Computed values

* Fe3Co4Pt3Ni2 in Pm: optPBE-vdW N(E) within ~0.4 eV of E_F 1.052 states/eV per atom, spin polarization P close to the Fermi level -54.65 %, maximum atom-resolved spin moment 2.776 μ_B